{"formula": "Al", "sg": "Fm-3m", "case": "substitutional-interstitial Co-N pair (Co on the Al site), 108-site supercell, 1.96 Å apart, sharing no host neighbours, N beside 3 Al", "xc": "r2SCAN meta-GGA", "magnetic moment of Co [μB]": 0.06, "magnetic moment of N [μB]": 0.00}
{"formula": "Cu", "sg": "Fm-3m", "case": "substitutional-interstitial Co-B pair (Co on the Cu site), 108-site supercell, 1.83 Å apart, sharing 4 host neighbours, B beside 5 Cu", "xc": "r2SCAN meta-GGA", "remark": "the functionals find different magnetic states; a lower filling of the d orbitals may be missing", "magnetic moment of Co [μB]": 1.29, "magnetic moment of B [μB]": 0.05}
{"formula": "Al2Au", "sg": "Fm-3m", "case": "vacancy-mediated migration of cobalt, on Al's site, paired with a vacancy of Al", "xc": "RPBE on r2SCAN geometries", "magnetic moment of Co (at the transition state) [μB]": 0.55}
{"formula": "IrO2", "sg": "P42/mnm", "case": "Co migration by the vacancy mechanism, on Ir's site, paired with a vacancy of Ir", "xc": "PBEsol on r2SCAN geometries", "magnetic moment of Co (at the transition state) [μB]": 0.34}